compound; case; functional; remark; IIR per cell (E ⊥ surface) [km/mol]
bare p(2x2) Si(100) slab with buckled Si–Si dimers; "band of the symmetric C-H stretch of CH3 bonded to N (the lower in wavenumber of 2 such; 3 modes per cell) at the reacting site after the step Hf(NEtMe)4 → Hf(NEtMe)3* + NEtMe*, cell covering 1.2 square nanometres"; GGA-PBEsol; "not checked against measurements; the product may have lower forms"; 41